First-principles data

r²SCAN+rVV10 gives Sn2GeF8 [C2/m, #12] an electron mass within layers of 0.67 m_e, an electron density of states mass of 1.7 m_e, an effective density of conduction states at 300 K of 5.8e+19 per cm³, a distance to the next conduction band of 0.90 eV, a hole mass of 3.0 m_e and a hole mass within layers of 3.0 m_e. r²SCAN+U shifted to the HSE06 gap predicts that Mg3Ni3PdO8 [R-3m, #166] has a refractive index at 589 nm (across c) of 2.17 and a refractive index at 589 nm (along c) of 2.15. r²SCAN+rVV10 predicts that C10H14Cl2N2O2Pd [P-1] has a mean electron effective mass of 8.30 electron masses. r²SCAN+rVV10 gives YInSnCl6 [P312, #149] an electron mass (in the ab plane) of 2.0 m_e and an electron mass (along c) of 1.6 m_e. r²SCAN+rVV10 predicts that CsRe3S4Br2 [P21/c, #14] has a formation energy of -0.95 eV per atom. r2SCAN meta-GGA gives NbCu2Zn [P4/mmm, #123] an interband ε2 (0.5 eV) of 73, an interband ε2 (0.75 eV) of 40, an interband ε2 (1 eV) of 24, an interband ε2 (1.25 eV) of 16, an interband ε2 (1.5 eV) of 12 and an interband ε2 (2 eV) of 10. HSE06 hybrid DFT gives Tl2RuOF5 [I4mm, #107] a calculated least direct gap of 2.67 eV. r²SCAN+rVV10 predicts that BaPdBi3 [Pmn21] has a nearest neighbours (Pd–Bi) of 2.71 Å and a nearest neighbours (Ba–Pd) of 3.41 Å. r²SCAN + spin-orbit coupling predicts that Ti3VN4 [Cmmm, #65] has an orbital moments (spins along a, V) of -0.019 μB and an orbital moments (spins along b, V) of -0.021 μB. r²SCAN+rVV10 predicts that Ba4Ir2CuZn [P-6m2, #187] has a field gradient Vzz (Cu) of 5.56 ×10²¹ V/m², a field gradient's asymmetry (Cu) of 0.00, a quadrupole coupling size (Cu) of 29.6 MHz, a highest NQR line (Cu) of 14.8 MHz, a field gradient Vzz (Zn) of 9.84 ×10²¹ V/m² and a field gradient's asymmetry (Zn) of 0.00. r²SCAN+rVV10 predicts that C10H11ClN2OS [P-1] has a calculated least direct gap of 3.22 eV. r²SCAN+rVV10 predicts that C20H17N3 [P21, #4] has a hole mass (along b) of 3.0 m_e and a hole mass (along c) of 8.4 m_e. r2SCAN meta-GGA predicts that Ti3Zn2 [I4/mmm, #139] has a volume of 15.8 Å³ per atom. HSE06 hybrid DFT gives Pt(SO4)2 [C2/m] a calculated least direct gap of 3.79 eV, a calculated band gap with spin-orbit coupling of 3.68 eV and a calculated least direct gap with spin-orbit coupling of 3.86 eV. HSE06 hybrid DFT predicts that BaMgMnF7 [P21/c, #14] has a calculated least direct gap of 3.63 eV. r2SCAN meta-GGA gives ScTi2Ir2 [Cmcm, #63] a nearest neighbours (Ti–Ir) of 2.63 Å and a nearest neighbours (Sc–Ir) of 2.73 Å. r²SCAN+rVV10 shifted to the HSE06 gap gives C10H21NO7 [P21, #4] an onset of direct absorption at 1 per μm of 6.66 eV, a calculated onset above band gap of 0.14 eV, an onset of direct absorption at 10 per μm of 7.02 eV, a direct absorption at 589 nm of 0.00 per μm and an efficiency of an ideal solar cell 0.5 μm thick by direct absorption of 0.0 %. r²SCAN+rVV10 gives Tl3Bi2SbSe6 [C2/m, #12] a mean Bader basin volume (Tl) of 30.1 Å³, a mean Bader basin volume (Bi) of 24.0 Å³, a mean Bader basin volume (Sb) of 22.7 Å³ and a mean Bader basin volume (Se) of 31.2 Å³. HSE06 hybrid DFT gives LiTeF5 [Cc, #9] a calculated least direct gap of 7.22 eV, a calculated band gap with spin-orbit coupling of 6.97 eV and a calculated least direct gap with spin-orbit coupling of 7.12 eV. r2SCAN meta-GGA gives Sc6Zn2ON [Fm-3m, #225] an absorption of a small sphere in water (400 to 700 nm) of 17 μm²/μm³ and an absorption of a small sphere in water (700 to 1350 nm) of 3.9 μm²/μm³. r2SCAN meta-GGA predicts that AgCd(SO4)2 [C2/m, #12] has a nearest neighbours (S–O) of 1.46 Å, a nearest neighbours (Ag–O) of 2.11 Å and a nearest neighbours (Cd–O) of 2.24 Å. r2SCAN meta-GGA gives W3NiB3 [Cmcm, #63] an elastic constant (C11) of 574 GPa, an elastic constant (C12) of 262 GPa, an elastic constant (C13) of 227 GPa, an elastic constant (C22) of 600 GPa, an elastic constant (C23) of 194 GPa and an elastic constant (C33) of 628 GPa. r2SCAN meta-GGA predicts that LaGaOS2 [Pbcm, #57] has a gap slope with pressure of -4.3 meV/GPa, a calculated gap slope with log volume of 0.36 eV, a calculated least direct gap slope with log volume of 0.47 eV and a hydrostatic bulk modulus of 84.5 GPa. r²SCAN+rVV10 predicts that C16H18N4O4 [P-1, #2] has a hole mass (along b) of 2.5 m_e. r2SCAN meta-GGA gives Ba2CuGe2O7 [P-421m] a mean Bader basin volume (Ba) of 25.3 Å³, a mean Bader basin volume (Cu) of 12.3 Å³, a mean Bader basin volume (Ge) of 8.3 Å³ and a mean Bader basin volume (O) of 16.5 Å³. r2SCAN meta-GGA predicts that LaAgZnF6 [P42nm, #102] has a nearest neighbours (Zn–F) of 2.01 Å, a nearest neighbours (La–F) of 2.33 Å and a nearest neighbours (Ag–F) of 2.39 Å. r2SCAN meta-GGA predicts that CaRhPtAl5 [Imm2, #44] has a colour CIELAB (L*) of 79, a colour CIELAB (a*) of 2, a colour CIELAB (b*) of 2 and a colour CIELAB (C*) of 3. r2SCAN meta-GGA predicts that BaCaCuGe3 [Fmmm, #69] has a permittivity at 633 nm (ε1) of 8.5 and a permittivity at 633 nm (ε2) of 19. r2SCAN meta-GGA gives Sr2TeF2 [I4/mmm] an electron density of states mass of 1.6 m_e, an effective density of conduction states at 300 K of 5.3e+19 per cm³, a distance to the next conduction band of 0.58 eV, a hole mass of 0.65 m_e, a hole density of states mass of 5.2 m_e and an effective density of valence states at 300 K of 3e+20 per cm³. r2SCAN meta-GGA gives CoRhAs6 [C2/m, #12] an electrons per atom (filled shells, Co 3d) of 7.9, a band centre from the Fermi level (filled shells, Co 3d) of -2.56 eV, an electrons per atom (filled shells, Rh 4d) of 8.2, a band centre from the Fermi level (filled shells, Rh 4d) of -3.71 eV, an electrons per atom (filled shells, As 4s) of 1.7 and a band centre from the Fermi level (filled shells, As 4s) of -11.64 eV. r²SCAN+U predicts that Cu6MgOF11 [P1, #1] has a quadrupole coupling size (O) of 1.62 MHz and a highest NQR line (O) of 0.471 MHz. r2SCAN meta-GGA predicts that Ag2NbVS4 [P-6m2, #187] has a states at the Fermi level per eV per atom of its element (Ag 4d) of 0.005, a states at the Fermi level per eV per atom of its element (Nb 4d) of 0.25, a states at the Fermi level per eV per atom of its element (V 3d) of 0.060 and a states at the Fermi level per eV per atom of its element (S 3p) of 0.016.